First-principles data

A freestanding sheet of Y2GeCl2 (space group R-3m, rhombohedral) (3-layer) was studied in r2SCAN, where its ionization potential equals 4.38 eV.

Within PET-MAD-S 1.6 (machine-learned potential), a neutral copper vacancy (V(Cu)) in Ag6Cu (space group I4/mmm, tetragonal) (Cu-rich limit, 35-atom supercell) is found to have a defect formation energy of 0.46 eV.

Within r2SCAN, SrLa3Ti4O12 (space group Pmm2, orthorhombic) is found to have a density of states N(E) averaged over approximately EF ± 0.4 eV of 0.382 states/eV per atom.

Within r2SCAN, lithium substituting for gold (Li(Au)) (next to 12 Au) in NiAu3 (space group P4/mmm, tetragonal) (1 of 24 replaced) is found to have an a-axis length of 2.913 Å, a c-axis length of 7.354 Å, an avg. dopant–NN distance (12 neighbors) of 2.873 Å and a change in cell volume per atom of -0.763 %.

Within PBEsol+DMFT, WMn4Ru (space group F-43m, cubic) is found to have a long-time d-shell moment in the paramagnet (maximum over sites) of 0.429 μ_B and a maximum instantaneous local moment of a d shell of 2.030 μ_B.

Within PET-OMat-S (machine-learned potential), Y3LuSi4 (space group Cm, monoclinic) is found to have a formation energy from the elements of -0.82 eV/atom.

Cl substituting for Se in Cd8SeTe7 (space group P3m1) (1 in 4) was studied in MACE-MPA-0 (machine-learned potential), where its substitution energy E_sub equals -0.11 eV.

Molybdenum substituting for aluminum (Mo(Al)) in A15 V3Al (1 of 8 replaced) was studied in PBEsol, where its density of states N(E) averaged over approximately EF ± 0.4 eV equals 1.340 states/eV per atom, its total spin magnetic moment of the cell equals 0.000 μ_B and its maximum local spin moment equals 0.000 μ_B.

Indium substituting for tin (In(Sn)) (11-fold site) in LaRhSn5 (space group P4/mmm, tetragonal) (1 of 20 replaced) was studied in r2SCAN+rVV10 (remark: doubtful: the cells may differ in a second way, such as a distortion that only some of them made, so their differences needn't come from the stated change), where its density of states N(E) averaged over approximately EF ± 0.4 eV equals 0.405 states/eV per atom.

Within HSE06, rhodium substituting for indium (Rh(In)) in L12 Pt3In (space group Pm-3m, cubic) (1 of 8 replaced) is found to have a density of states N(E) averaged over approximately EF ± 0.4 eV of 0.608 states/eV per atom.

Platinum substituting for palladium (Pt(Pd)) (9-fold site) in Pd3Pb2Te2 (space group Pmmn, orthorhombic) (1 of 12 replaced) was studied in optPBE-vdW, where its density of states N(E) averaged over approximately EF ± 0.4 eV equals 0.326 states/eV per atom.

FrAsTeO6 (space group P312, trigonal) was studied in HISS, where its calculated widest band gap in the vicinity of the Fermi level equals 5.850 eV and its calculated E_gap (HOMO-LUMO) equals 5.850 eV.